| formula | space group | system | functional | remark | work function [eV] |
|---|---|---|---|---|---|
| Be3 Mn1 | Pm-3m | (1 1 1) slab, t<sub>film</sub> = 9.3 Å | DFT-LDA | doubtful | 5.42 |
| Ir1 Ru2 | Immm | (1 0 0) slab, t<sub>film</sub> = 9.5 Å | DFT (PBE) | - | 4.63 |
| FeB-type TiSi | Pnma | (001) surface, 12.4 Å film | DFT (PBEsol) | - | 4.12 |
| Al2 Ga2 Sr1 | C2/m | (0 1 0) slab, t<sub>film</sub> = 8.8 Å | DFT (PBEsol) | - | 3.82 |
| Ba1 Bi1 Sr1 | Imm2 | (0 1 0) slab, t<sub>film</sub> = 10.4 Å | PBE+D3 | - | 2.33 |
| NiAs-type chromium antimonide | P6<sub>3</sub>/mmc | (11-20) slab, t<sub>film</sub> = 6.0 Å | DFT (PBE) | - | 4.47 |
| MoB4 | Immm | (110) surface, 7.6 Å film | DFT (r2SCAN) | - | 5.06 |
| yttrium nickel borocarbide | I4/mmm | (1 0 0) slab, t<sub>film</sub> = 3.5 Å | DFT (PBEsol) | - | 4.40 |
| niobium diboride | - | slab model of the (11-20) surface, ~9 Å thick, outermost Nb replaced by Ta | optB86b-vdW | - | 4.96 |
| antimony | - | slab model of the (0001) surface, ≈11-Å-thick layer | DFT (PBE) | doubtful | 4.49 |
| Bi1 Fe1 Sb1 Te4 | R3m | two-dimensional structure, 1L nanosheet | rev-vdW-DF2 | - | 4.60 |
| Sc4InN5 | C2/m | (100) surface, 18.4 Å film | DFT (PBEsol) | - | 3.42 |
| Hf1 Pt2 Se5 Te1 | Cm | (0 1 0) slab, t<sub>film</sub> = 5.6 Å | DFT (r2SCAN) | - | 5.16 |
| B2 Fe1 Ni1 | Pmc2<sub>1</sub> | (0 1 0) slab, t<sub>film</sub> = 3.9 Å | DFT (PBE) | doubtful | 5.24 |
| Hf2 N3 Nb1 | Immm | (0 0 1) slab, t<sub>film</sub> = 14.2 Å | DFT (PBE) | - | 3.08 |
| Li1 Pd2 Sb1 | Fm-3m | (1 1 0) slab, t<sub>film</sub> = 11.3 Å | DFT (r2SCAN) | - | 4.27 |
| Hf1 Ta1 | R-3m | (11-20) slab, t<sub>film</sub> = 6.1 Å | DFT (PBEsol) | - | 3.42 |
| lithium | - | slab model of the (11-20) surface, ~8 Å thick, outermost Li replaced by Ag | DFT (r2SCAN) | - | 3.98 |
| Si2 Ti1 Zr1 | Pmn2<sub>1</sub> | (1 0 0) slab, t<sub>film</sub> = 5.6 Å | optB88-vdW | - | 4.12 |
| Cr2 Ge1 Se6 Si1 | - | neutral Ge on the Cr site in a sheet, periodic cell with 30 atoms | DFT-LDA | doubtful | 5.18 |
| TaNbMo3 | R3m | (11-20) surface, 9.1 Å film | DFT (PBE) | - | 4.45 |
| Mo4 W1 | Fmmm | (0 1 0) slab, t<sub>film</sub> = 6.7 Å | DFT (PBE) | - | 4.90 |
| Co1 Fe1 P1 | Pnma | (0 0 1) slab, t<sub>film</sub> = 12.9 Å | DFT (PBEsol) | - | 4.62 |
| Cr1 Ge1 Nb1 | P-62m | (10-10) slab, t<sub>film</sub> = 17.4 Å | DFT (PBEsol) | doubtful | 4.40 |